Formula	Case	Functional	Remark	Adsorption energy (negative if bound) [eV]
H₂S/β-Si₃N₄(0001) with 6.0 NH₂ and 6.0 NH per nm²	adsorbed without dissociation, 0.67/nm²	RPA@PBEsol//r²SCAN+rVV10	not checked against measurements	-0.18